Calculated properties

| Compound | Symmetry | Method | Result |
|---|---|---|---|
| Ti<sub>3</sub>SnCN | P-3m1, #164 | r2SCAN meta-GGA | resistivity times mean free path along worst axis 45.9 ×10⁻¹⁶ Ω m² |
| La2PdCuGe4 | Amm2 | r2SCAN meta-GGA | resistivity times mean free path along worst axis 35.1 ×10⁻¹⁶ Ω m² |
| V<sub>6</sub>MoFe | Cmmm, #65 | r2SCAN meta-GGA | resistivity times mean free path along worst axis 8.40 ×10⁻¹⁶ Ω m²; spin polarisation of current 22 % |
| HfCu<sub>5</sub>Al<sub>7</sub> | Imm2, #44 | r2SCAN meta-GGA | resistivity times mean free path along worst axis 28.4 ×10⁻¹⁶ Ω m² |
| La<sub>2</sub>AgSi<sub>3</sub> | Fmmm, #69 | r2SCAN meta-GGA | resistivity times mean free path along worst axis 44.7 ×10⁻¹⁶ Ω m² |
| LaSi<sub>2</sub> | P6/mmm, #191 | r2SCAN meta-GGA | resistivity times mean free path along worst axis 16.7 ×10⁻¹⁶ Ω m² |
| La<sub>2</sub>Pt<sub>8</sub>Sb | Amm2, #38 | r2SCAN meta-GGA | resistivity times mean free path along worst axis 29.6 ×10⁻¹⁶ Ω m² |
| Nb<sub>6</sub>MoIr | Amm2, #38 | r2SCAN meta-GGA | resistivity times mean free path along worst axis 11.8 ×10⁻¹⁶ Ω m² |
| BaScMg<sub>2</sub> | P4/mmm, #123 | r2SCAN meta-GGA | resistivity times mean free path along worst axis 23.7 ×10⁻¹⁶ Ω m²; spin polarisation of current -10 % |
| Sc3PtSi3 | C2/m | r2SCAN meta-GGA | resistivity times mean free path along worst axis 31.4 ×10⁻¹⁶ Ω m² |
| La11Ni4Al9 | Cmmm | r2SCAN meta-GGA | resistivity times mean free path along worst axis 59.5 ×10⁻¹⁶ Ω m² |
| Y<sub>3</sub>Ni<sub>4</sub>Ge<sub>4</sub> | Immm, #71 | r2SCAN meta-GGA | resistivity times mean free path along worst axis 24.0 ×10⁻¹⁶ Ω m² |